{"compound": "amorphous Ga2O3", "system": "O atom (bonded to 3 Ga; 2.51 Å from the defect) at an O vacancy holding one H (charge +1; as H on metal; the missing O was bonded to 3 Ga; nearest metals Ga at 1.7 Å, Ga at 2.0 Å, Ga at 2.0 Å, Ga at 2.9 Å and Ga at 3.1 Å)", "method": "LAK on r2SCAN geometries", "remark": "such values missed their lab check; a learned potential made the glass", "quadrupole coupling C_Q of ¹⁷O [MHz]": 6.47}
{"compound": "sapphire (Al₂O₃)", "system": "vacancy on the aluminum sublattice next to carbon replacing aluminum, +3 charge state, S = 5/2, symmetry close to C1", "method": "DD-PBE0 on HSE06 geometries", "net spin on all the Al atoms [electrons]": -0.10, "net spin on all the C atoms [electrons]": 0.00, "net spin on all the O atoms [electrons]": 5.09}
{"compound": "Al", "space_group": "Fm3̄m, cubic", "system": "large monolayer island on the (100) surface, no reconstruction, equilibrium shape at 0 K from the energies of steps running along [010] and [011]", "method": "PBEsol", "remark": "the same calculation in r2SCAN+rVV10 missed its lab check; not converged with the slab's thickness or the k-mesh", "ratio of the island's greatest width to its least": 1.37, "share of the island's perimeter (taken by the step along [010]) [%]": 4, "share of the island's perimeter (taken by the step along [011]) [%]": 96}
{"compound": "gaseous AlCl2(NCO)", "system": "name: dichloro(isocyanato)aluminium", "method": "binary-encounter-Bethe (BEB) theory on Hartree-Fock orbitals with an ωB97M-V threshold", "remark": "not checked against measurements", "peak total electron-impact ionization cross section [Å²]": 12.0, "electron energy at the peak of the ionization cross section [eV]": 78}
{"compound": "amorphous In-Ga-Zn oxide (In:Ga:Zn = 1:3:2)", "system": "Ga atom (bonded to 3 O and 1 H; to 4 O without the defect; 1.74 Å from the defect) at an O vacancy holding one H (charge +1; as H on metal; the missing O was bonded to 1 In and 2 Ga; nearest metals Ga at 1.9 Å, Ga at 1.9 Å, In at 2.7 Å, Zn at 3.4 Å and In at 3.5 Å)", "method": "LAK on r2SCAN geometries", "remark": "such values missed their lab check; a learned potential made the glass", "quadrupole coupling C_Q of ⁷¹Ga [MHz]": 27.2}
{"compound": "gas-phase ion-pair dissociation e⁻ + InHFCl → InHF⁺ + Cl⁻ + e⁻", "method": "B2GP-PLYP-D3(BJ)//ωB97X-D3(BJ)", "remark": "not checked against measurements", "thermochemical threshold energy at 0 K [eV]": 8.04}
{"compound": "baddeleyite-type HfO₂", "system": "nitrogen at an interstitial site next to sulfur replacing oxygen, charge -3, on the O site with 3 Hf at 2.04 to 2.14 Å, atom: Hf with 5 O at 2.04 to 2.46 Å, 1 N at 2.06 Å and 1 S at 2.51 Å, 2.1 Å from the defect", "method": "r2SCAN", "Bader charge of Hf (ground state) [e]": 2.48, "change in the Bader charge of Hf (from the perfect crystal) [e]": -0.17}
{"compound": "α-quartz SiO₂", "space_group": "P3₂21, trigonal", "system": "tin replacing silicon next to fluorine replacing oxygen, charge 0, spin 1/2, about C1 symmetry, nucleus: O with 1 Si at 1.61 Å and 1 Sn at 1.96 Å, 1.96 Å from the atom with the most spin", "method": "HSE06", "principal ¹⁷O hyperfine value (smallest in size) [MHz]": -30.4, "principal ¹⁷O hyperfine value (middle in size) [MHz]": -30.7, "principal ¹⁷O hyperfine value (largest in size) [MHz]": -89.7, "core-polarization part of the isotropic ¹⁷O hyperfine coupling [MHz]": 15.6}
{"compound": "YAl₃N₄", "space_group": "Cm, monoclinic", "system": "tungsten replacing aluminum, ordered compound, not a random alloy, Wyckoff site 2a, 4 × N at d_avg = 1.96 Å", "method": "G₀W₀@r2SCAN + r2SCAN relaxation energies", "remark": "not converged with the cell's size; spin-orbit coupling matters here, and is left out; less sure for a partly filled d or f shell; a charge may not be stable; the host's gap may be too narrow; not checked against measurements", "transition level above valence band (+1/0) [eV]": 2.92}
{"compound": "lone Sn adatom on free-standing phosphorene-like (puckered) monolayer SnS", "method": "r2SCAN+rVV10 with spin–orbit coupling", "remark": "such values missed their lab check", "transition level above valence band (0/-1) [eV]": 1.51, "transition level below conduction band (0/-1) [eV]": 0.27, "transition level relative to the vacuum level (0/-1) [eV]": -3.45}
{"compound": "amorphous oxide with a metal composition of In:Ga:Zn = 1:1:4", "system": "In atom (bonded to 5 O at 2.09 to 2.19 Å), defect-free, melt-quenched sample 3", "method": "HSE06 on r2SCAN geometries", "remark": "such values missed their lab check, which had only other elements; a learned potential made the glass", "quadrupole coupling C_Q of ¹¹⁵In [MHz]": -138}
{"compound": "MoCl₅", "space_group": "P1̄, triclinic", "method": "RPBE//rev-vdW-DF2", "remark": "not checked against measurements; has imaginary modes; open d shells are described poorly without a U", "formation energy [eV per atom]": -0.7, "lab value": "MoCl5 (C2/m): formation enthalpy = -126 kcal/mol (298 K)"}
{"compound": "Si(110), with one H on each top Si atom", "system": "etch step (*Si)SiF3 + H2O(g) → *SiH + SiF3(OH)(g) (H2O breaking the last Si-Si back bond; once the site has reacted with 2 HF), 1.25 nm² cell", "method": "r2SCAN+rVV10", "remark": "this method missed its lab check on barriers; may include the relief of strain in an etched pit", "reverse barrier (from the adsorbed products) [eV]": 3.45}
{"compound": "GeCl₄/c-TaN(100), clean surface, distorted", "system": "non-dissociative adsorption, θ = 0.65 nm⁻²", "method": "r2SCAN+rVV10", "remark": "partly dissociated, with a bond stretched by over 18%; the thin slab distorts; the surface is metastable, as it has a lower form; at best metastable, as a reacted form is lower in r2SCAN+rVV10", "shortest bond from adsorbate Cl to surface Ta [Å]": 2.48, "shortest bond from adsorbate Ge to surface N [Å]": 1.99, "largest change in Ge-Cl bond length on adsorption [Å]": 0.535}
{"compound": "CoSi₂", "space_group": "Fm3̄m, cubic", "system": "fluorite-type structure, in uniaxial strain normal to (100), lateral lattice held", "method": "r2SCAN", "remark": "run without spin, though a magnetic state lies lower at the highest stress", "distance between the Si-Si neighbours that the load stretches most (at 15% tensile strain) [Å]": 3.055, "distance between the Si-Si neighbours that the load stretches most (at 18% tensile strain) [Å]": 3.135, "distance between the Si-Si neighbours that the load stretches most (at 21% tensile strain) [Å]": 3.214, "distance between the Si-Si neighbours that the load stretches most (at 24% tensile strain) [Å]": 3.294}
{"compound": "α-MoSi2", "space_group": "I4/mmm", "system": "Ir on Mo's site", "method": "r2SCAN", "remark": "not checked against measurements", "relaxation volume [Å³]": -0.6, "slope of the formation energy with tensile biaxial strain in the (001) plane [meV/%]": -42, "slope of the formation energy with tensile strain under uniaxial stress along [100] [meV/%]": -16}